Relaxed structures from a DFT study of the aqueous cleavage of the In-N bond of InCl2(H2O)-NHIn(OH)2(H2O) (a cluster model of InN) by H2O2 (keeping its O-O bond); 3 further explicit waters

They can include metastable forms and fragments. Learned potentials proposed many of the starting structures.

The reactants' complex (2 Cl, 15 H, 2 In, 1 N and 9 O atoms, singlet), relaxed in B3LYP-D4 in a continuum of water:
29
pbc="F F F"
O 4.348 -0.014 0.083
In 2.304 0.08 -0.006
O 1.281 -0.174 1.815
O 1.328 -1.457 -1.063
N 1.416 1.857 -0.82
In -0.797 1.901 -0.891
O -0.972 -0.275 -1.534
Cl -1.019 2.563 -3.279
Cl -1.063 4.164 0.114
O 0.041 -2.468 1.718
O 0.858 -3.249 0.817
O -3.118 1.68 -0.803
O -2.195 -1.421 0.621
O -1.015 1 1.194
H 4.611 -0.874 0.446
H 1.808 0.068 2.592
H 1.851 -1.786 -1.81
H -0.087 -0.754 -1.459
H 1.764 2.007 -1.772
H -1.55 -0.753 -0.892
H -3.448 1.571 0.105
H 0.57 -1.613 1.85
H 1.01 -2.623 0.04
H -3.017 -1.888 0.827
H -3.438 0.897 -1.284
H 1.728 2.673 -0.284
H -1.453 -1.948 1.017
H -1.602 0.211 1.126
H -0.145 0.626 1.531

The products' complex (2 Cl, 15 H, 2 In, 1 N and 9 O atoms, singlet), relaxed in B3LYP-D4 in a continuum of water:
29
pbc="F F F"
O -0.821 1.01 -1.648
In 0.889 -0.446 -1.407
O 1.737 -0.022 -3.231
O 1.566 0.865 0.209
N 2.57 -1.823 -0.762
In -1.598 0.149 2
O -0.989 -2.013 1.537
Cl -1.947 2.663 2.082
Cl -3.011 -0.553 3.846
O -2.577 0.225 0.107
O -3.023 -1.048 -0.426
O 0.18 3.186 -0.264
O -0.565 -1.902 -1.015
O 0.45 0.316 2.437
H -0.528 1.905 -1.362
H 1.153 0.565 -3.735
H 1.243 1.784 0.045
H 1.152 0.616 1.125
H 3.486 -1.371 -0.839
H -0.184 -2.224 2.036
H -0.453 3.212 0.484
H -1.542 0.752 -0.982
H -2.175 -1.441 -0.773
H -0.738 -2.07 0.556
H 2.457 -2.117 0.212
H 2.602 -2.673 -1.332
H -0.369 -2.741 -1.458
H 0.434 4.105 -0.439
H 0.602 1.092 2.998

An intermediate (2 Cl, 15 H, 2 In, 1 N and 9 O atoms, singlet), relaxed in B3LYP-D4 in a continuum of water:
29
pbc="F F F"
O 0.519 -1.63 1.237
In -0.563 -1.748 -0.565
O -1.475 -3.505 -1.088
O 1.393 -2.12 -1.721
N -0.452 0.227 -1.398
In 1.188 1.514 -0.621
O 0.42 0.912 1.523
Cl 2.57 3.151 0.644
Cl 1.847 2.259 -2.92
O 2.632 -0.133 -0.663
O 2.986 -0.666 0.643
O -2.187 1.495 1.125
O -2.561 -1.116 0.435
O -0.56 3.104 -0.48
H 0.452 -0.104 1.591
H -0.862 -4.041 -1.613
H 1.994 -1.368 -1.368
H 1.83 -2.955 -1.492
H -1.348 0.704 -1.277
H 0.986 1.268 2.226
H -1.29 1.318 1.501
H 0.247 -2.271 1.91
H 2.153 -1.13 0.925
H -2.785 -1.643 1.219
H -2.717 1.855 1.852
H -0.311 0.156 -2.409
H -2.528 -0.171 0.74
H -0.289 3.917 -0.021
H -1.288 2.722 0.065

An intermediate (2 Cl, 15 H, 2 In, 1 N and 9 O atoms, singlet), relaxed in B3LYP-D4 in a continuum of water:
29
pbc="F F F"
O -3.351 -0.187 1.27
In -1.377 0.116 0.7
O -1.39 -0.856 -1.216
O -1.357 1.221 2.815
N 0.681 0.796 0.545
In 2.122 -0.52 -0.493
O 3.174 1.542 -1.094
Cl 3.689 -1.475 -2.18
Cl 3.589 -0.772 1.528
O 1.118 -2.401 -0.003
O 0.279 -2.934 -1.066
O -2.004 2.203 -0.228
O -0.575 -1.726 1.779
O 0.774 -0.036 -2.308
H -3.776 -0.762 0.617
H -2.265 -0.901 -1.628
H -2.256 1.378 3.148
H -1.249 -2.413 1.9
H 1.044 0.968 1.486
H 4.065 1.417 -1.463
H 3.292 2.153 -0.347
H 0.122 -2.105 1.122
H -0.436 -2.24 -1.152
H -1.564 2.385 -1.075
H -2.956 2.242 -0.421
H 0.686 1.708 0.081
H -0.931 2.094 2.809
H 1.014 -0.556 -3.091
H -0.16 -0.335 -2.034

An intermediate (2 Cl, 15 H, 2 In, 1 N and 9 O atoms, singlet), relaxed in B3LYP-D4 in a continuum of water:
29
pbc="F F F"
O -3.767 1.558 0.13
In -2.13 0.313 0.04
O -1.766 -0.425 -1.897
O -2.284 -1.412 1.201
N -0.298 1.375 0.43
In 1.382 1.257 -0.987
O -0.069 1.313 -2.732
Cl 1.763 3.718 -0.944
Cl 3.177 0.695 -2.585
O 1.118 -1.107 -0.788
O 0.424 -1.857 -1.797
O 1.469 -0.073 2.805
O 0.204 -2.055 1.466
O 2.829 0.832 0.731
H -4.575 1.023 0.152
H -2.554 -0.743 -2.362
H -2.738 -1.22 2.036
H 0.324 -3.006 1.606
H 0.054 1.064 1.342
H -0.808 0.638 -2.562
H 0.35 1.062 -3.571
H 0.771 -1.485 0.085
H -0.461 -1.375 -1.868
H 1.965 -0.362 3.586
H 1.025 -0.882 2.447
H -0.515 2.369 0.549
H -0.797 -1.88 1.433
H 3.526 0.197 0.501
H 2.379 0.468 1.553

An intermediate (2 Cl, 15 H, 2 In, 1 N and 9 O atoms, singlet), relaxed in B3LYP-D4 in a continuum of water:
29
pbc="F F F"
O -1.026 -1.785 0.709
In -1.4 -0.432 -0.918
O 0.592 -0.607 -2.004
O -2.06 1.105 -2.631
N -0.645 1.324 0.107
In 1.21 1.199 1.304
O 2.282 0.141 -0.253
Cl 0.035 1.714 3.442
Cl 2.195 3.436 0.807
O 0.972 -1.056 1.933
O 2.057 -1.84 1.382
O 3.175 0.807 2.6
O -3.53 0.105 -0.03
O -2.327 -1.752 -2.229
H 0.094 -1.427 1.403
H 0.785 -1.515 -2.282
H 1.348 -0.323 -1.369
H -2.271 0.641 -3.458
H -1.382 1.686 0.719
H -1.376 1.752 -2.87
H 3.428 -0.129 2.512
H -0.959 -2.703 0.407
H 2.346 -1.233 0.632
H -4.184 -0.585 -0.23
H 3.937 1.307 2.263
H -0.496 2.057 -0.593
H -3.529 0.181 0.939
H -2.395 -2.618 -1.8
H 3.125 0.551 -0.493

The products' complex (2 Cl, 15 H, 2 In, 1 N and 9 O atoms, singlet), relaxed in B3LYP-D4 in a continuum of water:
29
pbc="F F F"
O -0.748 1.227 -1.292
In 1.05 -0.129 -1.033
O 2.226 1.217 -2.101
O 1.574 0.725 0.976
N 2.814 -1.563 -0.884
In -2.174 0.928 2.127
O -1.111 -1.104 2.257
Cl -3.084 3.232 1.711
Cl -3.582 0.272 3.999
O -2.756 0.436 0.132
O -2.872 -0.975 -0.187
O 0.44 -1.152 -3.054
O -0.279 -1.511 -0.142
O -0.238 1.647 2.505
H -0.562 2.148 -1.047
H 1.691 1.974 -2.379
H 2.25 1.417 0.903
H 0.825 1.115 1.573
H 3.701 -1.085 -1.067
H -0.387 -1.051 2.9
H -0.479 -1.471 -3.057
H -1.561 0.948 -0.744
H -1.915 -1.257 -0.269
H -0.681 -1.308 1.357
H 2.884 -1.987 0.046
H 2.741 -2.33 -1.559
H -0.032 -2.427 -0.335
H 0.507 -0.552 -3.815
H -0.239 2.616 2.48

The reactants' complex (2 Cl, 15 H, 2 In, 1 N and 9 O atoms, singlet), relaxed in B3LYP-D4 in a continuum of water:
29
pbc="F F F"
O -1.921 -0.827 0.987
In -0.867 -0.96 -0.856
O -1.423 -2.855 -1.516
O 1.004 -1.785 0.155
N -0.374 1.182 -0.817
In 1.491 1.792 0.082
O 0.126 2.579 1.812
Cl 2.534 3.982 0.181
Cl 2.894 0.99 -1.891
O -0.824 0.377 2.922
O 0.323 -0.417 3.289
O 2.053 0.245 1.389
O -2.641 -0.302 -2.266
O 0.489 -0.862 -2.805
H -1.266 -0.154 2.143
H -0.933 -3.518 -1.008
H -0.265 1.788 2.289
H 0.609 3.085 2.485
H -1.135 1.664 -0.329
H 1.626 -2.148 -0.496
H 3.003 0.221 1.578
H -2.263 -1.694 1.25
H 1.017 -0.14 2.617
H -3.177 0.432 -1.921
H 1.507 -1.056 0.647
H -0.403 1.526 -1.781
H -3.27 -1.026 -2.422
H 1.323 -0.369 -2.628
H 0.764 -1.749 -3.089

A reactant or product on its own (2 Cl, 3 H, 1 In and 3 O atoms, singlet), relaxed in B3LYP-D4 in a continuum of water:
9
pbc="F F F"
O 2.322 -0.17 -0.238
O 1.262 -0.43 -1.199
In -0.521 -0.638 -0.164
O -0.746 1.442 0.572
Cl -0.47 -1.829 1.897
Cl -2.382 -1.099 -1.579
H 2.747 -1.042 -0.153
H -1.608 1.647 0.979
H -0.605 2.119 -0.115
